Calculated properties

With ωB97M-V//ωB97X-D3(BJ), we obtain for gaseous TaF2Cl2⁻ (anion of: dichlorodifluorotantalum) a ground-state 2S + 1 value of 1.
With RPBE//rev-vdW-DF2, we obtain for c-C(CHC)CCCHCHCH/Ru(0001) (remark: the same calculation in rev-vdW-DF2 missed its lab check) an energy of formation from CH4(g) and H2(g) of 10.15 eV.
With ωB97M-V//ωB97X-D3(BJ), we obtain for dissociative electron attachment to gas-phase TeO2F2 yielding O⁻ and TeOF2 (remark: not checked against measurements; unsure, as CCSD(T) disagrees) a thermochemical onset at 0 K of 0.26 eV.
With ωB97X-D3(BJ), we obtain for the reactant complex of the gas-phase ligand exchange TiBr4 + SiH3N(CH3)2 → Ti(N(CH3)2)Br3 + SiH3Br (singlet) a Ti–Br distance (bond broken in the reaction) of 2.37 angstrom, a Ti-Br MBO (bond broken on reaction) of 1.07, a Si–N distance (bond broken in the reaction) of 1.81 angstrom, a Si-N MBO (bond broken on reaction) of 0.82, a Ti–N separation for the bond created by the reaction of 2.33 angstrom and a Mayer bond order of the new Ti–N bond made by the reaction of 0.37.
With r2SCAN-D4//ωB97X-D3(BJ), we obtain for the gas-phase dissociation Mo(MeCp)(CO)(NO) → Mo(CO)(NO) + MeCp (remark: not checked against measurements; the double hybrid and the other functionals disagree; a ground state's spin is unsure) an energy required to break the bond at T = 0 K of 4.28 eV.
With ωB97M-V/SMD//B3LYP-D4 with 12 explicit outer waters and a learned potential's vibrations, we obtain for the aqueous conversion of [Zr(C3H2O4)2(H2O)4] (square antiprismatic, singlet, ligand bound by 4 carboxyl O) to [Zr(C3H2O4)2(H2O)3] (capped trigonal prismatic, singlet, ligand bound by 4 carboxyl O) (balanced by liquid water; ligand, in any protonation state: malonate) (remark: not checked against measurements; unsure by about 10 kJ/mol) a standard ΔG at 25 °C of 7.0 kJ/mol.
With r2SCAN meta-GGA, we obtain for Rh in Fm-3m (in compression along [111], other stresses relaxed) (remark: run without spin, though a magnetic state lies lower at the highest stress) a length of the most stretched Rh–Rh bond at 10% compressive strain of 2.778 angstrom.
Calculations on interstitial B in diamond cubic Si in Fd-3m (charge 0, spin 1/2, about Cs symmetry, nucleus: Si with 4 Si at 2.34 to 2.35 Å, 3.48 Å from the atom with the most spin, mean of 2 alike) with r2SCAN on HSE06 geometries (remark: this charge is never the stable one) yield a net spin within the atom's Voronoi cell of 0.031 electrons.
With PBE0-D3(BJ), we obtain for gaseous GaH3(NH2Me) a total dipole moment of 4.94 D, an E(HOMO) of -7.47 eV, a calculated HOMO–LUMO gap of 6.79 eV, a ZPE of 231.0 kJ/mol, a standard entropy S° at 298 K of 322 J/(mol K) and a calculated harmonic wavenumber of the strongest IR absorption band of 1910 cm^-1.
With ωB97X-D3(BJ), we obtain for gaseous Mo(cod)(CO)3⁻ (doublet, anion of: tricarbonyl(1,5-cyclooctadiene)molybdenum) a zero-point energy E_ZP of 5.627 eV.
With LAK ΔSCF on r2SCAN geometries, we obtain for an O atom (neighbours Ga at 1.93 Å (which has 5 O), In at 2.16 Å (4 O), In at 2.17 Å (3 O), In at 2.36 Å (6 O); 2.34 Å from the defect) at an O vacancy holding one H (charge -1; as H on metal; the missing O was bonded to 3 In; nearest metals In at 2.1 Å, In at 2.2 Å, In at 2.3 Å, In at 2.6 Å and In at 3.6 Å) in amorphous mixed oxide of indium, gallium and zinc in the atomic proportions 10:1:1 (remark: not checked against measurements; a learned potential made the glass; it may ionize in a larger cell; metals trap two of the electrons, and in HSE06 such forms are almost never as stable as charge +1; without the cell's charged background, about 0.2 eV higher per unit of positive charge) an O 1s core-level shift (CLS) from the mean O binding energy in the pristine film of 0.27 eV.
Calculations on the gas-phase dissociative electron attachment e⁻ + Ta(NEtMe) → Ta + NEtMe⁻ with CCSD(T)//ωB97X-D3(BJ) (remark: not checked against measurements; an atom's spin-orbit lowering may be too small) yield a thermochemical onset at 0 K of 2.91 eV.